crystal & case & method & remark & result \\
\hline
clean Ru(0001) surface & reaction Mo(cht)(CO)3 → Mo(cht)(CO)2* + CO* (Mo(cht)(CO)3 = tricarbonyl(cycloheptatriene)molybdenum), 1.01 nm² cell & rev-vdW-DF2//r²SCAN+rVV10 & not checked against measurements & ΔE$_{rxn}$ (separated reactants → adsorbed products) -4.25 eV \\
the reaction Si3H8* → SiH3SiH2* + SiH3* on Si-terminated IrSi(011) (axes b < a < c) & - & r²SCAN+rVV10//rev-vdW-DF2 & not checked against measurements; an adsorbate has partly split & reaction energy E$_{rxn}$, non-interacting separate adsorbates -3.55 eV \\
reaction SiFCH$_{3}$* → CH$_{3}$* + SiF* on Si-terminated PtSi(011) (axes b < a < c) & - & optB88-vdW//rev-vdW-DF2 & not checked against measurements & reaction energy E$_{rxn}$, non-interacting separate adsorbates -0.48 eV \\
H-terminated Ge(100)-(2×1), one H per surface dimer atom & reaction BuSH → SBu* + H* (by S-H scission; BuSH = butanethiol), 1.28 nm² cell & rev-vdW-DF2//r²SCAN+rVV10 & not checked against measurements & ΔE$_{rxn}$ (separated reactants → adsorbed products) -0.39 eV \\
the reaction TiBr4* + AlCl3* → AlBrCl3* + TiBr3* on Al-terminated Al3Ti(110) & - & optB88-vdW//rev-vdW-DF2 & this method puts whole depositions too far uphill; the program warned about an electronic state & reaction energy E$_{rxn}$, non-interacting separate adsorbates 0.82 eV \\
bare rutile GeO2(110) & etch step HBr(g) → Br (on 1 Ge) + H (on 1 O) (HBr splitting its H-Br bond, starting over Ge and O), 1.07 nm² cell & rev-vdW-DF2//r²SCAN+rVV10 & not checked against measurements; sensitive to the slab's thickness & energy of the product state with respect to the non-interacting reactants -1.71 eV \\
*NH$_{3}$ → *NH$_{2}$ + *H on NH*-precovered Ir(111), 7.8 NH* nm⁻² & 1.03 nm² cell & optB88-vdW//rev-vdW-DF2 & not checked against measurements & reaction energy E$_{rxn}$, non-interacting separate adsorbates 0.33 eV \\
β-Si$_{3}$N$_{4}$(0001) with 6.0 OH/nm² and 6.0 NH/nm² & reaction O-H* + Ru(EtCp)2 → O-Ru(EtCp)* + EtCpH (Ru(EtCp)2 = bis(ethylcyclopentadienyl)ruthenium) at a full inhibitor layer of (dimethylamino)trimethylsilane (bound by SiMe3(NMe2) + H* → SiC3H9* + C2H7N; 2.0 per nm²), 1.50 nm² cell & r²SCAN+rVV10 & not checked against measurements; the slab has a lower form & ΔE$_{rxn}$ (separated reactants → adsorbed products) 2.46 eV; ΔE, separated reactants → separated products 2.62 eV \\
elementary step AlH(CH$_{3}$)$_{2}$F* + * → Al(CH$_{3}$)$_{2}$F* + H* on RuAl(100) with Al termination & - & r²SCAN+rVV10//rev-vdW-DF2 & this method puts whole depositions too far uphill & reaction energy E$_{rxn}$, non-interacting separate adsorbates 0.47 eV \\
otherwise unpassivated AlN(10-10) surface & reaction C2H5* + H* → C2H6(g) (recombinative desorption) at two bonded surface atoms (Al-C2H5 and N-H), 1.23 nm² cell & ωB97M-V//r²SCAN+rVV10 & not checked against measurements & reaction energy to the separated products 1.68 eV; ΔE$_{r}$ to the adsorbed product state, prior to desorption 1.14 eV; desorption energy of the volatile product 0.54 eV \\
disordered RuO2 layer on Ru(0001), with 3.8 OH per nm² (a model of ruthenium's native oxide) & reaction H2 → H* + H*, 1.57 nm² cell & RPBE//r²SCAN+rVV10 & not checked against measurements; its electronic state is in doubt; one patch of a glass that a learned potential made & ΔE$_{rxn}$ (separated reactants → adsorbed products) -0.13 eV \\
Ni(CO)$_{3}$* dissociation into Ni(CO)$_{2}$* and CO* on the Al/Ni-terminated NiAl(110) surface & - & RPBE//rev-vdW-DF2 & this method puts whole depositions too far uphill & reaction energy E$_{rxn}$, non-interacting separate adsorbates -0.12 eV \\
bare TiN(100) & reaction RuO4 → RuO3* + O* at a full inhibitor layer of bis(dimethylamino)dimethylsilane (bound by SiMe2(NMe2)2 → SiC4H12N* + C2H6N*; 1.1 per nm²), less one molecule per cell,, 1.78 nm² cell & r²SCAN+rVV10 & not checked against measurements; its electronic state is in doubt; other bonds change too & ΔE$_{rxn}$ (separated reactants → adsorbed products) -9.10 eV \\
elementary step CNH$_{2}$* + * → CNH* + H* on NbSi$_{2}$(10-12) with Si termination & - & RPBE//rev-vdW-DF2 & not checked against measurements; the surface itself rearranges & reaction energy E$_{rxn}$, non-interacting separate adsorbates -0.39 eV \\
reaction chain-C6* → 2 CCC* on Si-terminated tetragonal WSi2(112) & chain-C6: a chain of bare carbon atoms & r²SCAN+rVV10//rev-vdW-DF2 & not checked against measurements; the surface itself rearranges & reaction energy E$_{rxn}$, non-interacting separate adsorbates 0.34 eV \\
unpassivated, adsorbate-free Si(001) surface, 2×1 & reaction SiH3CH3(g) → SiH2CH3* + H* (dissociative adsorption) at facing atoms of two dimer rows (bare Si and bare Si), 2.36 nm² cell & r²SCAN+rVV10 & not checked against measurements; a state with two lone dangling bonds may have a lower, spin-polarized form & overall reaction energy, from the separated reactants to the product -2.14 eV \\
hydroxylated α-cristobalite SiO$_{2}$(101) (4.9 single silanols/nm²) & reaction OH* + BuSH → SBu* + H2O (BuSH = butanethiol), 1.63 nm² cell & r²SCAN+rVV10 & not checked against measurements; the gaseous product is hardly bound there & ΔE$_{rxn}$ (separated reactants → adsorbed products) 0.38 eV \\
amorphous TiO$_{2}$ surface with an OH density of 4.1 nm⁻² & reaction O-H* + Ru(dmbd)(CO)3 → O-Ru(CO)3(dmbd·H)* (Ru(dmbd)(CO)3 = tricarbonyl(2,3-dimethylbutadiene)ruthenium), 1.46 nm² cell & HSE06-D3(BJ)//r²SCAN+rVV10 & not checked against measurements; one patch of a glass that a learned potential made & ΔE$_{rxn}$ (separated reactants → adsorbed products) -0.78 eV \\
amorphous Al2SiO5 & reaction Si-O + H2O → Si-OH + H-O of one molecule with one Si-O bond, at one 1.61 Å bond picked for a low transition state, with the attacked Si bonded to 4 O, and the leaving O to 1 Si and 1 Al at an angle of 122° to the bond & r²SCAN on r²SCAN+rVV10 geometries & the same calculation in r2SCAN+rVV10 missed its lab check on reaction energies; a learned potential made the glass; other bonds change too; the search is unsure in glasses with a metal; the attacked bond doesn't fully break & E(product) − E(empty glass) − E(free molecule) -0.31 eV \\
amorphous phase of HfO$_{2}$ & reaction Hf-O + HBr → Hf-Br + H-O of one molecule with one Hf-O bond, lowest found in a search over such bonds & r²SCAN on r²SCAN+rVV10 geometries & the same calculation in r2SCAN+rVV10 missed its lab check on reaction energies; a learned potential made the glass; the search is unsure in glasses with a metal & E(product) − E(empty glass) − E(free molecule) 0.22 eV \\
surface step CCHCH$_{2}$O* + O* → CCHCHO* + OH* on the (0001) face of cobalt & - & r²SCAN+rVV10//rev-vdW-DF2 & not checked against measurements & reaction energy E$_{rxn}$, non-interacting separate adsorbates 0.15 eV \\
reaction Co(CH2CHCH2)* → Co* + CH2CHCH2* on Co/Si-terminated CoSi(100) precovered with 8.5 SiCl per nm² & 1.17 nm² cell & optB88-vdW//rev-vdW-DF2 & this method puts whole depositions too far uphill; the layer rearranges into a higher form than its reference, and a lower one may exist; the program warned about an electronic state; an adsorbed state may be short-lived; the search may have missed a lower arrangement of the layer & reaction energy E$_{rxn}$, non-interacting separate adsorbates 0.18 eV \\
the reaction Ta((CH3)3CN)(N(CH3)2)2(NH3)* → Ta((CH3)3CN)(N(CH3)2)(NH3)* + N(CH3)2* on N-terminated ε-TaN(10-11) & - & rev-vdW-DF2 & this method puts whole depositions too far uphill & reaction energy E$_{rxn}$, non-interacting separate adsorbates -0.98 eV \\
reaction RhO(Cp)* → Rh(Cp)* + O* on Rh(111) & - & r²SCAN+rVV10//rev-vdW-DF2 & this method puts whole depositions too far uphill; the slab's lower magnetic state isn't used & reaction energy E$_{rxn}$, non-interacting separate adsorbates -0.29 eV \\
SiFN(CH$_{3}$)$_{2}$* → N(CH$_{3}$)$_{2}$* + SiF* on Si-terminated RhSi(011) (MnP type, lattice parameters b < a < c) & - & optB88-vdW//rev-vdW-DF2 & not checked against measurements & reaction energy E$_{rxn}$, non-interacting separate adsorbates 0.62 eV \\
reaction SiBr3I* → SiBr2I* + Br* on Si-terminated ZrSi2(021) (axes c < a < b) & - & r²SCAN+rVV10//rev-vdW-DF2 & not checked against measurements & reaction energy E$_{rxn}$, non-interacting separate adsorbates -1.89 eV \\
splitting of surface-bound SiH$_{3}$Cl into adsorbed SiH$_{3}$ and one chlorine adatom on the silicon-terminated (112) face of tetragonal MoSi$_{2}$ precovered with 12.1 oxygen atoms per square nanometer & 1.24 nm² cell & RPBE//rev-vdW-DF2 & not checked against measurements; the surface itself rearranges; the layer has a lower arrangement that the search missed; may include a further rebuilding of the surface & reaction energy E$_{rxn}$, non-interacting separate adsorbates 0.25 eV \\
H-terminated Si$_{0.5}$Ge$_{0.5}$(100)-(2×1) surface with one H per dimer atom & etch step H(g) → H (on its neighbour Si), with the surface's Ge-Si parted (the first reaction of H• near the Ge-Si back bond of (*Si)2(*SiH)GeH), at a site where one Si atom starts bonded to Si at 2.35, Ge at 2.38, Ge at 2.40, Ge at 2.41 Å, 1.22 nm² cell & rev-vdW-DF2//r²SCAN+rVV10 & not checked against measurements; one random arrangement of the alloy & reaction energy ΔE$_{r}$ from the isolated reactants to the product -1.34 eV \\
bare TiSi$_{2}$(001) in the C54 phase & reaction [C5H4N]* + HfCl4 → Cl* + [C5H4N]HfCl3* at a full inhibitor layer of pyridine (bound by pyridine → C5H4N* + H*; 3.8 per nm²), less one molecule per cell,, 1.57 nm² cell & optB88-vdW//r²SCAN+rVV10 & not checked against measurements; the slab has a lower form & ΔE$_{rxn}$ (separated reactants → adsorbed products) -0.12 eV \\
hydroxylated wurtzite ZnO(0001) (5.6 bridging OH/nm²) & reaction SiMe3(NMe2) → SiMe3* + NMe2* (SiMe3(NMe2) = (dimethylamino)trimethylsilane), 1.08 nm² cell & rev-vdW-DF2//r²SCAN+rVV10 & not checked against measurements; other bonds change too; the polar slab has an unscreened field & energy of the adsorbed products relative to the separated reactants, with surface annealing -1.59 eV \\
clean W(110) surface & reaction [C2H3O2]* + Mo(CO)6 → [C2H3O2]Mo(CO)5* + CO at a full inhibitor layer of acetic acid (bound by AcOH → C2H3O2* + ½ H2; 7.4 per nm²), less one molecule per cell,, 1.48 nm² cell & optB88-vdW//r²SCAN+rVV10 & not checked against measurements & ΔE$_{rxn}$ (separated reactants → adsorbed products) 0.61 eV; ΔE, separated reactants → separated products 0.79 eV \\
the reaction Mo(NH2)Cl3* → MoCl3* + NH2* on Mo/N-terminated β-Mo2N(001) & - & rev-vdW-DF2 & this method puts whole depositions too far uphill & reaction energy E$_{rxn}$, non-interacting separate adsorbates 0.68 eV \\